With r2SCAN shifted to the HSE06 gap, we obtain for rhombohedral ZnHgS₂ (space group #160) a refractive index at 589 nm (across c) of 2.66 and a refractive index at 589 nm (along c) of 2.92.

Calculations on monoclinic AuBiBaTe₃ (space group #11) with r2SCAN+rVV10 shifted to the HSE06 gap yield a refractive index at 589 nm (at 12° from a) of 4.19, a refractive index at 589 nm (along b) of 4.60 and a refractive index at 589 nm (at 25° from c) of 4.84.

Calculations on BiGa2BO6 (space group C2/c) with r2SCAN shifted to the HSE06 gap yield a refractive index at 589 nm (nearly perpendicular to the bc plane) of 1.99, a refractive index at 589 nm (along b) of 2.03 and a refractive index at 589 nm (at 3° from c) of 2.06.

With r2SCAN+rVV10 shifted to the HSE06 gap, we obtain for C10H16O5 (space group P-1) a refractive index at 589 nm (at 58° from a) of 1.57, a refractive index at 589 nm (at 43° from b) of 1.60 and a refractive index at 589 nm (at 39° from c) of 1.64.

With r2SCAN shifted to the HSE06 gap, we obtain for rhombohedral CsAtF₂ (space group #166) a refractive index at 589 nm (across c) of 1.59 and a refractive index at 589 nm (along c) of 1.74.

With r2SCAN+U shifted to the HSE06 gap, we obtain for triclinic K₂FeAlB₂P₄O₁₈H₂ (space group #1) a refractive index at 589 nm (at 37° from c) of 1.62, a refractive index at 589 nm (at 40° from b) of 1.63 and a refractive index at 589 nm (at 3° from a) of 1.65.

Calculations on TlNiCoCl6 (space group P312) with r2SCAN+U+rVV10 shifted to the HSE06 gap yield a refractive index at 589 nm (across c) of 2.16 and a refractive index at 589 nm (along c) of 2.21.

Calculations on triclinic NiLi₄Si₂O₇ (space group #1) with r2SCAN+U shifted to the HSE06 gap yield a refractive index at 589 nm (at 37° from b) of 1.65, a refractive index at 589 nm (at 30° from a) of 1.67 and a refractive index at 589 nm (at 34° from c) of 1.68.